Simulation summary

At the DFT-HSE06 level, Hf1 Ni2 Si2 [I4/mmm] (at the r2SCAN equilibrium geometry) shows an average carrier speed at the Fermi level of 7.81 ×10⁵ m/s.

According to LAK, Ge3 Ta5 [I4/mcm] (at the r2SCAN equilibrium geometry) has an average carrier speed at the Fermi level of 3.69 ×10⁵ m/s.

According to DFT-PBEsol, Hf2Al3 [Fdd2] (r2SCAN structure, axes c < a < b) has an average carrier speed at the Fermi level of 4.07 ×10⁵ m/s.

According to r2SCAN+SOC, LaRu2Si2 [I4/mmm] (r2SCAN structure) has an average carrier speed at the Fermi level of 5.95 ×10⁵ m/s.

According to DFT-PBEsol, ScPt2Si [Cmcm] (r2SCAN structure, axes a < c < b) has an average carrier speed at the Fermi level of 6.00 ×10⁵ m/s.

According to DFT-HSE06, YCoGe2 [Cmcm] (r2SCAN structure, axes c < a < b) has an average carrier speed at the Fermi level of 7.57 ×10⁵ m/s.

At the DFT-PBEsol level, Ca1 Ir1 Sn2 [Cmcm] (r²SCAN geometry, a < c < b setting) shows an average carrier speed at the Fermi level of 6.25 ×10⁵ m/s.

According to DFT-PBEsol, Lu5Ir3 [P63/mcm] (r2SCAN structure) has an average carrier speed at the Fermi level of 3.64 ×10⁵ m/s.

According to r2SCAN+SOC, CsCl-type LiTl (at the r2SCAN equilibrium geometry) has an average carrier speed at the Fermi level of 13.0 ×10⁵ m/s.

At the LAK level, BaPtSb [P-6m2] (r2SCAN structure) (remark: without dispersion, so weakly bound layers or chains may lie too far apart) shows an average carrier speed at the Fermi level of 6.91 ×10⁵ m/s.

At the r2SCAN+SOC level, Ga1 Sn1 Sr1 [P6_3/mmc] (at the r2SCAN equilibrium geometry) shows an average carrier speed at the Fermi level of 5.20 ×10⁵ m/s.

According to DFT-PBEsol, Al3 C5 Zr3 [P6_3/mmc] (at the r2SCAN equilibrium geometry) has an average carrier speed at the Fermi level of 7.58 ×10⁵ m/s.

According to DFT-HSE06, MgRh6As4 [P-6m2] (r2SCAN structure) has an average carrier speed at the Fermi level of 4.26 ×10⁵ m/s.

At the LAK level, Hf1 Ni2 Sb1 [P6_3/mmc] (at the r2SCAN equilibrium geometry) shows an average carrier speed at the Fermi level of 3.50 ×10⁵ m/s.

According to DFT-HSE06, Au2 In1 Y2 [P4/mbm] (at the r2SCAN equilibrium geometry) has an average carrier speed at the Fermi level of 6.00 ×10⁵ m/s.

According to LAK, L10 PtCd (at the r2SCAN equilibrium geometry) has an average carrier speed at the Fermi level of 12.5 ×10⁵ m/s.

According to DFT-HSE06, NbBe12 [I4/mmm] (r2SCAN structure) has an average carrier speed at the Fermi level of 8.21 ×10⁵ m/s.

According to r2SCAN+SOC, Ba3 Li4 Sn8 [C2/m] (r2SCAN-relaxed structure, b < c < a) has an average carrier speed at the Fermi level of 4.64 ×10⁵ m/s.

According to DFT-r2SCAN, gamma-CuTi-type ZrAg (at the r2SCAN equilibrium geometry) has an average carrier speed at the Fermi level of 5.49 ×10⁵ m/s.

At the LAK level, Lu1 Ni4 P2 [P4_2/mnm] (at the r2SCAN equilibrium geometry) shows an average carrier speed at the Fermi level of 2.61 ×10⁵ m/s.

According to DFT-PBEsol, tetragonal LaC2 [I4/mmm] (at the r2SCAN equilibrium geometry) has an average carrier speed at the Fermi level of 8.03 ×10⁵ m/s.

According to DFT-PBEsol, BaCdGe [P63/mmc] (r2SCAN structure) has an average carrier speed at the Fermi level of 4.10 ×10⁵ m/s.

At the DFT-PBEsol level, Ni3 Si5 Y2 [Ibam] (r2SCAN-relaxed structure, c < a < b) shows an average carrier speed at the Fermi level of 5.21 ×10⁵ m/s.

According to DFT-HSE06, BaZnPb [P63/mmc] (r2SCAN structure) (remark: its Fermi surface is small, so slight doping could change this greatly) has an average carrier speed at the Fermi level of 4.42 ×10⁵ m/s.